Calculated properties

When a vanadium dopant on a Zr site in monoclinic ZrO₂ (charge 0, spin 1/2, about C1 symmetry, nucleus: V with 6 O at 1.76 to 2.35 Å, part of the defect and with the most spin) is calculated with r2SCAN on HSE06 geometries (remark: transition-metal guests' couplings missed their lab check; the orbital term is left out, and may be large), the isotropic hyperfine constant a_iso of vanadium-51 is -97.5 MHz and the b(⁵¹V) (A_∥ = a + 2b) is -99.8 MHz.

We ran r2SCAN on HSE06 geometries on a vanadium dopant on a Mg site in cubic MgO (space group Fm-3m) (charge 0, spin 3/2, about Oh symmetry, nucleus: V with 6 O at 2.14 Å, part of the defect and with the most spin) (remark: transition-metal guests' couplings missed their lab check; the orbital term is left out, and may be large) and found that its isotropic hyperfine constant a_iso of vanadium-51 is -102 MHz and its b(⁵¹V) (A_∥ = a + 2b) is 0.00 MHz.